First-principles data

## gaseous SnO, name: tin monoxide
binary-encounter-Bethe (BEB) theory on Hartree-Fock orbitals with an ωB97M-V threshold results
remark: not checked against measurements; its ionization threshold is unsure
rate coefficient for ionization by electron impact (Maxwell–Boltzmann distribution, k_BT_e = 2 eV): 2.3e-16 m³/s
rate coefficient for ionization by electron impact (Maxwell–Boltzmann distribution, k_BT_e = 3 eV): 1.7e-15 m³/s
rate coefficient for ionization by electron impact (Maxwell–Boltzmann distribution, k_BT_e = 5 eV): 1e-14 m³/s
rate coefficient for ionization by electron impact (Maxwell–Boltzmann distribution, k_BT_e = 10 eV): 4.6e-14 m³/s

## gaseous Nb(NMe2)⁺, quartet, cation of: (dimethylamido)niobium
PBE0-D3(BJ)//ωB97X-D3(BJ) results
remark: the doublet is spin-contaminated, so the true gap may differ much
E_elec(S = 1/2) − E_elec(S = 3/2): 0.60 eV

## gaseous Fe(CO)2, name: dicarbonyliron
PBE0-D3(BJ)//ωB97X-D3(BJ) results
remark: not checked against measurements; the double hybrid and the other functionals disagree; a ground state's spin is unsure
electron affinity (adiabatic): 1.03 eV
anion VDE: 1.14 eV

## amorphous InGaZnO4 quenched at 3 K/ps, Ga atom (bonded to 4 O; 3.57 Å from the defect) at an O vacancy holding one H (charge -1; as H on metal; the missing O was bonded to 2 In and 1 Zn; nearest metals Zn at 1.4 Å, Ga at 1.5 Å, In at 2.4 Å, Zn at 2.9 Å and Zn at 3.5 Å)
LAK on r2SCAN geometries results
remark: such values missed their lab check; a learned potential made the glass; metals trap two of the electrons, and in HSE06 such forms are almost never as stable as charge +1
C_Q(⁷¹Ga): -28.6 MHz

## H interstitial in 4:1:1 (In:Ga:Zn) amorphous In-Ga-Zn oxide
DD-PBE0 results
remark: a learned potential made the glass; not checked against measurements; some of its traps are shallow in r2SCAN, and may ionise in a larger cell
spread (1σ) of the +1/-1 defect transition level over sites: 0.19 eV
standard deviation among sites of the charge-state transition level (+1/-1), after any energetically downhill hop in either charge state: 0.19 eV

## F-loss channel forming MoFCl4⁻ in DEA to gaseous MoF2Cl4
B2GP-PLYP-D3(BJ)//ωB97X-D3(BJ) results
remark: not checked against measurements
thermodynamic threshold energy at 0 K: -0.82 eV

## reaction H2* + O* → OH* + H* on Mo/N-terminated β-Mo2N(001)
harmonic transition-state theory on r2SCAN+rVV10//rev-vdW-DF2 results
remark: the same calculation in rev-vdW-DF2 missed its lab check on barriers
log₁₀(k_1/s⁻¹), forward step, per site with θ = 1 for each adsorbed reactant, T = 200 °C: 7.0
log₁₀(k_1/s⁻¹), forward step, per site with θ = 1 for each adsorbed reactant, T = 300 °C: 8.0
log₁₀(k_1/s⁻¹), forward step, per site with θ = 1 for each adsorbed reactant, T = 400 °C: 8.7
lg(k_rev/s⁻¹) at 300 °C, site-normalised, unit coverages: 8.1

## adsorbate-free Ru(0001), C atom (bonded to 3 H and C; one of 2 alike) of intact adsorbed tricarbonyl(2,3-dimethylbutadiene)ruthenium, coverage 0.99 × 10¹⁴ cm⁻²
r2SCAN on r2SCAN+rVV10 geometries results
remark: at best metastable, as a reacted form is lower
C Bader charge (ground state): 0.00 e

## Zr-doped Cu Σ5 (210)[001] symmetric tilt grain boundary (fcc), solute coverage of one atom per 0.86 nm²
DFT (r2SCAN) results
remark: this method missed its lab check
minimum segregation energy over all sites, relative to a substitutional site in bulk Cu (negative if bound): -1.11 eV

## oxygen vacancy in amorphous indium–gallium–zinc oxide (In:Ga:Zn atomic ratio 2:1:3), mean for 4 oxygen sites, each surrounded by 2 In, 1 Ga and 1 Zn
hybrid DFT (HSE06) results
remark: a learned potential made the glass; not checked against measurements; the RPA puts such levels lower in energy; leaves out sites that trap nothing; some of its traps are shallow in r2SCAN, and may ionise in a larger cell
(2+/0) charge transition level below the CBM: -0.47 eV
thermodynamic transition level ε(+2/0) measured downwards from the CBM, after any downhill hop in each charge state: -0.62 eV
E_CBM − E(+2/0) with both charge states at the same site: -0.13 eV

## InCl2(H2O)-SbH2 + H2O2 reaction in water (In–Sb bond oxidation, cluster model of InSb), 3 additional explicit water molecules, 1 M etchant, stepwise oxidation
ωB97M-V/C-PCM//B3LYP-D4 results
remark: this method missed its lab check; B3LYP-D4 and ωB97M-V disagree, so the saddle may be misplaced; probably too high, as this functional overestimates saddles with a long O-O bond; the metal has fewer neighbors than in many solids, so may react far more easily than its film; the metal may hold too few waters; ωB97M-V's barriers on metals are below measured ones
free energy of activation ΔG_act (25 °C, max. rise from reactants or any prior minimum): 118.5 kJ/mol
lg(k/s⁻¹) per bond from Eyring theory at 25 °C and c(etchant) = 1 mol/L: -8.0

## one molybdenum atom on free-standing graphene with a double vacancy whose 4 edge atoms are replaced by nitrogen
r2SCAN+rVV10 results
remark: this method missed its lab check
−ΔE_ads at the most stable site, relative to the free atom: 6.22 eV
E_TS − E_free atom for penetration through the sheet: -5.88 eV
most favourable site energy per Mo atom relative to bulk Mo: -0.23 eV
formation energy of the pass-through transition state, referenced to bulk Mo: 0.11 eV
energy relative to an adatom on the pristine sheet at its deepest site: -5.93 eV
energy change from an adatom on the pristine sheet to the transition state for crossing the sheet: -5.59 eV

## gas-phase dissociative ionization e⁻ + Ti(OMe)3(SMe) → Ti(OMe)2(SMe) + OCH3⁺ (rearranged) + 2 e⁻
PBE0-D3(BJ)//ωB97X-D3(BJ) results
remark: not checked against measurements
thermodynamic threshold energy at 0 K: 11.27 eV

## bare W(110), inhibitor layer of phenylphosphonic acid (bound by PhPO3H2 → PC6H6O3* + ½ H2), 1.48 nm² cell
rev-vdW-DF2//r2SCAN+rVV10 results
remark: r2SCAN+rVV10 missed its lab check on layers' densities and losses
areal density at saturation (limit: no sites left, or further molecules bound more than 2.0 eV less strongly than the first): 2.0 molecules per nm²

## monoclinic Ga2O3, Zr_Ga defect, Wyckoff letter i, multiplicity 4, bonded to 6 O, mean bond length 2.00 Å
DD-RSH-CAM results
shortest Zr–O bond length, q = +1: 2.01 Å
distance of the Zr atom from the lattice site, charge +1: 0.07 Å

## L12 Pt3Al, structure optimized with r2SCAN
LAK + Boltzmann transport with a constant mean free path results
remark: the same calculation in r2SCAN missed its lab check; the lattice has imaginary phonons at 295 K in one or more functionals
295 K Hall concentration (unsigned, from the mean Hall coefficient): 3.01 ×10²² cm⁻³
Hall mobility per nanometre of carrier mean free path (T = 295 K): 2.05 cm²/Vs

## bare, unpassivated (-111) surface of the monoclinic polymorph of ZrO2, C atom (bonded to 3 H and C) of intact adsorbed EtSH, coverage 0.75 × 10¹⁴ cm⁻²
PBEsol ΔSCF on r2SCAN+rVV10 geometries results
remark: its lab check passed, but had no case like this
binding energy E_b of the carbon 1s level with respect to the vacuum level of the surface without adsorbates (calibrated to one measured line): 290.12 eV

## non-crystalline In-Ga oxide of metal composition In:Ga = 1:2, O atom (bonded to 1 In and 3 Ga; 3.66 Å from the defect) at interstitial H (charge +1; as a hydroxyl; nearest metals Ga at 2.5 Å, Ga at 2.6 Å, In at 2.7 Å, Ga at 2.7 Å and In at 2.9 Å)
HSE06 on r2SCAN geometries results
remark: such values missed their lab check; a learned potential made the glass; includes a lasting rearrangement of the glass
¹⁷O quadrupolar coupling constant C_Q: 4.18 MHz

## cubic Y2O3 (Ia-3), vacancy of Y, charge -3, on the Y site with 6 O at 2.28 Å, atom: O with 3 Y at 2.13 to 2.24 Å, 2.6 Å from the defect
DFT (r2SCAN) results
net Bader charge on O in the ground state: -1.42 e
Bader charge difference Δq of O (defective minus pristine crystal): 0.05 e

## gas-phase dissociative ionization e⁻ + As(SiMe3)Cl2 → AsCl2⁺ + SiMe3 + 2 e⁻
CCSD(T)//ωB97X-D3(BJ) results
remark: not checked against measurements
thermodynamic threshold energy at 0 K: 11.37 eV

## methylated amorphous SiO2 (a model of SiOCH), with 2.8 Si-CH3 and 1.4 OH per nm², carrying the product of O-H* + Ru(EtCp)(dmpd) → O-Ru(EtCp)* + Hdmpd, reaction Ru(EtCp)* + H2 → RuH* + EtCpH, slab cell with a surface area of 1.45 nm²
optB88-vdW//r2SCAN+rVV10 results
remark: not checked against measurements; one patch of a glass that a learned potential made; the precursor's own reaction is doubtful; the slab may have a lower form
reaction energy from the separated reactants to the separated products, with the surface annealed: 3.31 eV

## amorphous In-Ga-Zn oxide (In:Ga:Zn = 1:1:2), O atom (bonded to 1 In and 3 Zn; 3.96 Å from the defect) at interstitial H (charge -1; as a hydroxyl; nearest metals Ga at 2.5 Å, In at 2.7 Å, Ga at 2.8 Å, In at 3.0 Å and Zn at 3.1 Å)
HSE06 on r2SCAN geometries results
remark: such values missed their lab check; a learned potential made the glass; the structure isn't a minimum in HSE06; metals trap two of the electrons, and in HSE06 such forms are almost never as stable as charge +1; includes a lasting rearrangement of the glass
¹⁷O quadrupolar coupling constant C_Q: 0.83 MHz

## gas-phase EI fragmentation pathway MoOClI + e⁻ → MoClI + O⁺ + 2e⁻
CCSD(T)//ωB97X-D3(BJ) results
remark: not checked against measurements; some of this molecule's thresholds have a large triples correction
thermodynamic threshold energy at 0 K: 20.26 eV

## TiN (Fm-3m, #225), vacancy-mediated Al diffusion, replacing titanium, with a titanium-site vacancy as its partner
optB86b-vdW on r2SCAN geometries results
remark: not checked against measurements; activation energies built on it missed their lab check
migration barrier in all three dimensions: 3.80 eV
maximum saddle-point energy of the dopant-moving jumps, with the lowest dopant–vacancy pair as zero: 2.44 eV